[DFT (PBE)] Ge2COS (space group Cc): average distance from Ge to its 2 nearest neighbors = 1.850 Å